B2GP-PLYP-D3(BJ)//ωB97X-D3(BJ) run on gas-phase dissociative electron attachment e⁻ + PtCl2(cod) → PtCl(cod)⁻ (rearranged) + Cl, cod: 1,5-cyclooctadiene (remark: not checked against measurements) finished: thermochemical threshold energy at 0 K = 1.80 eV
PBEsol ΔSCF on r2SCAN+rVV10 geometries run on bare a-Al2O3, surface Al atom (bonded to 5 O; 2.4 Å below the adsorbate-free surface's top heavy atom) beside intact adsorbed acetic acid, coverage 0.90 × 10¹⁴ cm⁻² (remark: one small patch, and a learned potential made the glass; its calibration, in a metal, may not carry over; at best metastable, as a reacted form is lower) finished: core-level Al 2p3/2 binding energy (from the vacuum level of the adsorbate-free surface, calibrated to one measured line) = 79.95 eV
r2SCAN+rVV10 run on otherwise H-covered 4H-SiC(0001), reaction SiF4(g) → SiF3* + F* (dissociative adsorption) at two neighbouring top atoms (bare Si and bare Si), 0.98 nm² cell finished: length of the new Si-Si bond in the product = 2.41 Å, length of the new F-Si bond in the product = 1.60 Å
r2SCAN with half a core hole run on amorphous In-Ga-Zn oxide (In:Ga:Zn = 2:1:1), hydroxyl's O at interstitial H (charge +1) (remark: such values missed their lab check; a learned potential made the glass; some sites aren't minima in HSE06; some sites include a lasting rearrangement of the glass) finished: shift of the centroid of the O K-edge absorption (relative to the same atom without the defect, mean over the 4 sites where it's bonded to 1 In, 1 Ga and 1 Zn) = 1.43 eV, shift of the centroid of the O K-edge absorption (relative to the same atom without the defect, mean over the 3 sites where it's bonded to 1 In and 2 Zn) = 1.42 eV
HSE06 (relaxed in HSE06) + transition-state theory with r2SCAN prefactors run on O vacancy holding one H in amorphous Sn-Zn oxide (Sn:Zn = 1:1), average over sites (remark: a learned potential made the glass; not checked against measurements; in r2SCAN it would probably ionise first at some sites) finished: log10 of the lowest-barrier hop's rate per second (charge +1, from H on metal to a hydroxyl, at 100 °C) = 1.8, log10 of the lowest-barrier hop's rate per second (charge +1, from H on metal to a hydroxyl, at 250 °C) = 5.0, log10 of the lowest-barrier hop's rate per second (charge +1, from H on metal to a hydroxyl, at 400 °C) = 6.9
DD-RSH-CAM run on tetragonal TiBaO3, Gd replacing Ba (Gd(Ba)) (remark: the perfect host is probably unstable at 0 K) finished: distance from the Gd atom to its nearest neighbour, O (charge +1) = 2.35 Å, displacement of the Gd atom from the lattice site (charge +1) = 0.46 Å, distance from the Gd atom to its nearest neighbour, O (charge 0) = 2.32 Å, displacement of the Gd atom from the lattice site (charge 0) = 0.47 Å
r²SCAN run on Mo (Im-3m), ordered alloy formed by replacing 1 out of every 16 Mo atoms with Ca, Mo15Ca cell in Pm-3m, no net charge, uniaxial-stress tension in [100], other stress components zero finished: volume change (at 1% tensile strain) = 0.5 %, volume change (at 2.5% tensile strain) = 1.2 %, volume change (at 5% tensile strain) = 2.5 %, volume change (at 7.5% tensile strain) = 3.6 %, volume change (at 10% tensile strain) = 4.6 %, volume change (at 12.5% tensile strain) = 5.4 %
rev-vdW-DF2 + harmonic transition-state theory run on diffusion of N toward the bulk at the Co/Si-terminated CoSi(100) surface, adsorbed nitrogen at 5.1 atoms per nm² (4 per cell), only the most loosely bound atom leaving the adlayer, from its most favorable surface site to its most favorable site at most 2.15 Å below the surface (remark: not checked against measurements; metastable, as a structure with two adatoms bonded lies lower; the saddle leads to a state with a displaced host atom) finished: log10 of the rate constant in s⁻¹ (200 °C) = 6.1, log10 of the rate constant in s⁻¹ (300 °C) = 7.4, log10 of the rate constant in s⁻¹ (400 °C) = 8.2
r²SCAN run on amorphous In-Zn-O with In:Zn = 5:1, O atom (bonded to 3 In and 1 Zn at 2.10 to 2.12 Å), pristine structure from quench run 5 (remark: such values missed their lab check; a learned potential made the glass) finished: quadrupole coupling C_Q of ¹⁷O = -1.93 MHz, field-gradient asymmetry η = 0.44
binary-encounter-Bethe (BEB) theory on G0W0 levels//ωB97X-D3(BJ) run on gaseous AlH2(NCO), name: dihydrido(isocyanato)aluminium (remark: not checked against measurements) finished: total electron-impact ionization cross section at 12 eV = 0.113 Å², total electron-impact ionization cross section at 15 eV = 0.933 Å², total electron-impact ionization cross section at 20 eV = 2.76 Å², total electron-impact ionization cross section at 30 eV = 5.45 Å², total electron-impact ionization cross section at 50 eV = 7.67 Å², total electron-impact ionization cross section at 70 eV = 8.19 Å²
harmonic transition-state theory on r2SCAN+rVV10//rev-vdW-DF2 run on the reaction Rh(cod)(Cp)* → Rh(Cp)* + cod* on Rh(111) precovered with 7.6 CO per nm², 1.57 nm² cell, cod: 1,5-cyclooctadiene (remark: the same calculation in rev-vdW-DF2 missed its lab check on clean surfaces' barriers; the barrier may be too high, as the path starts above the reactants' lowest state; any barrier to entering the layer is left out; DFT didn't follow the whole path; the slab's lower magnetic state isn't used; may be too fast, as any rise to the separated fragments isn't counted) finished: log10 of the reaction probability per collision from the gas (300 °C, if the layer doesn't block it) = -0.1
HSE06-D3(BJ)//r2SCAN+rVV10 run on hydroxylated bixbyite In2O3(111), with 3.4 bridging OH per nm², reaction O-H* + InEt2(hmds) → O-InEt2* + SiMe3(NHSiMe3) (first ligand exchange; hmds = bis(trimethylsilyl)amido), 1.78 nm² cell (remark: r2SCAN+rVV10 missed its lab check on barriers; the path ends above the lowest product, and the step's own rise may be far lower) finished: overall barrier (largest rise from any state to a later one, desorption included) = 2.10 eV
HISS run on monoclinic HfO2, pair made of a vacancy on the O sublattice and C replacing O (V(O)–C(O)), at O sites with 4 Hf neighbors (average 2.20 Å) and 4 Hf neighbors (average 2.20 Å), spin moment 1 μB in the -1 charge state and 0 μB in the -2 charge state, with the -1 charge state in a metastable structure (remark: such values missed their lab check) finished: relaxation energy (charge -1, from the geometry of charge -2) = 0.97 eV, Huang Rhys factor (charge -1, from the geometry of charge -2) = 29, effective phonon energy (charge -1, along the -1/-2 configuration coordinate) = 27 meV, relaxation energy (charge -2, from the geometry of charge -1) = 0.94 eV, Huang Rhys factor (charge -2, from the geometry of charge -1) = 28, effective phonon energy (charge -2, along the -1/-2 configuration coordinate) = 27 meV
PBEsol ΔSCF on r2SCAN+rVV10 geometries run on 0.25 ML O(hcp)/Ru(0001)-(2×2), C atom (bonded to 2 H, N and C; C-N 1.40 Å, C-C 1.52 Å; one of 3 alike) of intact adsorbed Hf(NEt2)4, coverage 0.57 × 10¹⁴ cm⁻² (remark: not checked against measurements) finished: core-level C 1s binding-energy shift (relative to C bonded to 2 H, N and C in gaseous Hf(NEt2)4, a mean over 8 such atoms, after adding the adsorbate-free surface's work function) = -0.25 eV
spin-polarized r2SCAN+rVV10 on geometries relaxed without spin run on short-circuited metal-insulator-metal stack (metal: Pt(111), insulator: wurtzite Al0.67Sc0.33N(0001)), 8 cation planes thick, ordered alloy with zigzag chains of the rarer cation, fcc Pt strained to fit the film, abrupt single-domain model, polarized from bottom to top, with one N vacancy in the outermost layer at the top interface, one per 55 Å², neutral cell (remark: not checked against measurements) finished: vacancy formation energy (relative to N2 at 0 K, uncorrected) = 2.15 eV
RPBE on r2SCAN geometries run on IrSi (Pnma), Rh on Ir's site (remark: not checked against measurements) finished: solution energy (against bulk Rh and bulk Ir) = -0.30 eV
rev-vdW-DF2 run on an antiparallel bilayer of SnS2 on GaS sliding from AbbA BaC to AbbA CbA stacking, sites lettered from the bottom, anions in capitals, strained to a common lattice (remark: not checked against measurements; this method probably binds layers somewhat too strongly) finished: interlayer binding energy (in AbbA CbA stacking) = 16.44 meV/Å², sliding barrier (out of AbbA CbA stacking) = 16.70 meV per unit cell, sliding barrier per area (out of AbbA CbA stacking) = 1.459 meV/Å², sliding barrier (out of AbbA BaC stacking) = 13.52 meV per unit cell
r2SCAN with HSE06 band edges run on Si2CN4 (Aea2), Pd replacing C (Pd(C)) (remark: less sure for a partly filled d or f shell; an unsure finite-size correction; the carriers may be the host's own; a charge may not be stable; the host's gap may be too narrow) finished: transition level above valence band (-2/-3) = 4.51 eV, transition level below conduction band (-2/-3) = 1.26 eV
r2SCAN+rVV10 run on rearranged form of bare β-Si3N4(0001), after adsorbing 12.0 Cl per nm², reaction 1/2 Cl2(g) → Cl(surface), 1.50 nm² cell (remark: not checked against measurements; a rebuilt layer, which a real surface needn't reach; its edge-sharing tetrahedra may be unusually reactive) finished: mean reaction energy (from zero up to this coverage) = -1.57 eV, mean reaction energy (from 9.3 per nm² up to this coverage) = -0.87 eV
HSE run on ordered Mg0.125Zn0.875Se (F-43m), Ru in an interstitial position (Ru(i)), alloy with an ordered atomic arrangement (remark: a lower state may be missing; this method missed its lab check on levels) finished: emission width at 300 K (electron capture at charge +2) = 0.38 eV
TASK on r2SCAN geometries run on P-4m2 phase of GaAlAs2 in which beryllium substitutes for 12.5% of the gallium atoms (1.4×10²¹ dopants per cm³), ordered-alloy model without spin-orbit coupling, periodic arrangement of neutral dopant atoms, undoped bulk r2SCAN cell dimensions (remark: not checked against measurements) finished: calculated band gap of the undoped host = 1.993 eV
r²SCAN run on single Bi atom inserted into an amorphous SiN:H network with 20 at.% H, defect charge 0, ensemble average over cells (remark: the glass is a bond-switching model; charge or spin leaves the guest in some cells; an electronic state is unsure) finished: Bader charge of Bi (at the transition state of migration) = 0.42 e, net spin moment (at the transition state of migration) = 1 μB, distance from Bi to its nearest atom (at the transition state of migration) = 2.25 Å, strain energy of the glass (at the transition state of migration) = 3.35 eV
r2SCAN on HSE06 geometries run on wurtzite ZnO (P6_3mc), pair made of S replacing O and Ag replacing Zn (S(O)–Ag(Zn)), charge 0, spin 1/2, about C3v symmetry, nucleus: Ag with 3 O at 2.19 to 2.21 Å and 1 S at 2.32 Å, part of the defect and with the most spin finished: net spin on the atom (in its Voronoi cell) = 0.317 electrons
r2SCAN+rVV10 run on initially bare Si0.5Ge0.5(100), with buckled dimers (p(2×2)), after adsorbing 13.1 F per nm², 1.23 nm² cell (remark: a rebuilt layer, which a real surface needn't reach; one random arrangement of the alloy) finished: mean Bader charge before the modification (surface Si bonded to 1 F of the added atoms) = 0.12 e, mean Bader charge after the modification (surface Si bonded to 1 F of the added atoms) = 1.00 e, mean length of the intact back bonds to Ge, Si before the modification (surface Si bonded to 1 F of the added atoms) = 2.391 Å, mean length of the intact back bonds to Ge, Si after the modification (surface Si bonded to 1 F of the added atoms) = 2.399 Å
HSE run on wurtzite AlN (P6_3mc), pair made of Sc replacing Al and Ca replacing Al (Sc(Al)–Ca(Al)), charge +1, spin 1, about Cs symmetry, nucleus: N with 3 Al at 1.90 to 1.94 Å and 1 Ca at 2.22 Å, with the most spin, mean of 2 alike finished: net p spin on the atom (in its PAW sphere) = 0.494 electrons
HSE06-D3(BJ)//r2SCAN+rVV10 run on α-quartz SiO2(0001) with 9.7 F per nm², etch step (*O)SiF3 + CH3F(g) → *OCH3 + SiF4(g) (CH3F breaking the last Si-O back bond; once the site has reacted with 1 HF), 1.44 nm² cell (remark: one edge is a state of the slab's back) finished: calculated gap of the thin slab with its surface states (before the step) = 7.74 eV, highest occupied level of the slab (before the step, relative to vacuum) = -10.19 eV, lowest unoccupied level of the slab (before the step, relative to vacuum) = -2.46 eV
HSE06 on r2SCAN geometries run on amorphous In-Zn-O with In:Zn = 1:5, O atom (bonded to 4 Zn; 3.98 Å from the defect) at interstitial H (charge -1; as H on metal; nearest metals Zn at 1.7 Å, Zn at 1.8 Å, Zn at 2.2 Å, Zn at 2.7 Å and Zn at 2.7 Å) (remark: such values missed their lab check; a learned potential made the glass; usually not the lowest form at this charge) finished: quadrupole coupling C_Q of ¹⁷O = -2.08 MHz
B3LYP-D4/C-PCM run on first transition state encountered when aqueous F⁻ breaks the Hf-O bond of HfF3-OHf(OH)3 (a cluster representing HfO2), 3 further explicit waters, etchant at 1 mol/L, a path on which the metal first binds the new group; at this point: Hf-F forms finished: Hf-O distance (bond to the leaving group) = 2.123 Å, magnitude of the imaginary frequency = 92 cm-1, Hf-F distance (forming bond) = 3.420 Å, angle between the forming bond and the bond to the leaving group = 74 degrees
optB88-vdW//rev-vdW-DF2 run on Si3H8(ads) → SiH3SiH2(ads) + SiH3(ads) on TaSi2(10-12) (Si termination, Br precoverage 7.9 nm⁻²), slab cell with a surface area of 1.53 nm² (remark: the same calculation in rev-vdW-DF2 missed its lab check on clean surfaces' barriers; the layer has a lower arrangement that the search missed; the surface itself rearranges; the layer rearranges into a higher form than its reference, and a lower one may exist; may include a further rebuilding of the surface; only an estimate, as no saddle converged; it binds differently on the clean surface; the clean surface's value is doubtful) finished: energy of the transition state less that on the clean surface, both relative to the gas = 3.04 eV
HSE run on an O vacancy near the interface of HfO2/SiO2 on Si0.75Ge0.25(001) strained to Si, 2.5 Å into the amorphous SiO2 from interface 1, the upper (001) face of Si0.75Ge0.25 against SiO2, at a site bonded to 2 Si (remark: one site in one model; one charge is only metastable; this method missed its lab check) finished: transition level above valence band of Si0.75Ge0.25 (+2/+1) = -0.21 eV, transition level below conduction band of Si0.75Ge0.25 (+2/+1) = 1.12 eV, transition level above valence band of amorphous SiO2 (+2/+1) = 3.82 eV, transition level below conduction band of amorphous SiO2 (+2/+1) = 3.65 eV, transition level above valence band of amorphous HfO2 (+2/+1) = 3.24 eV, transition level below conduction band of amorphous HfO2 (+2/+1) = 2.31 eV
LAK on r2SCAN geometries run on amorphous oxide with a metal composition of In:Ga:Zn = 1:4:1, O atom (bonded to 3 Ga; 2.95 Å from the defect) at an O vacancy with one H 2.6 Å away (charge -1; as H on metal; the missing O was bonded to 1 In and 2 Ga; the metals nearest to the vacant site are Ga at 1.4 Å, In at 1.9 Å, Ga at 2.1 Å, Zn at 3.1 Å and Ga at 3.4 Å) (remark: such values missed their lab check; a learned potential made the glass; metals trap two of the electrons, and in HSE06 such forms are almost never as stable as charge +1) finished: quadrupole coupling C_Q of ¹⁷O = 5.80 MHz
rev-vdW-DF2 run on reaction Si3H8* → SiH3SiH2SiH2* + H* on Si-terminated tetragonal MoSi2(112) precovered with 3.6 (Cp) per nm², slab cell with a surface area of 1.65 nm² (remark: the layer rearranges into a higher form than its reference, and a lower one may exist; the search may have missed a lower arrangement of the layer) finished: Si-H distance in the transition state (breaking bond) = 1.75 Å, magnitude of the transition state's imaginary frequency (rigid slab) = 598 cm-1, net Bader charge on the adsorbate in the transition state = -0.17 e, zero-point correction to the forward barrier = -0.11 eV